DFT results

Compound, Space group, Functional, Remark, Result
InAl4PSb4, R3m, optB88-vdW, doubtful: it includes the strain energy of another functional's geometry, formation energy per atom -0.2 eV/atom
LaAg4, I4/mmm, HSEsol, -, theoretical bandgap 0.0 eV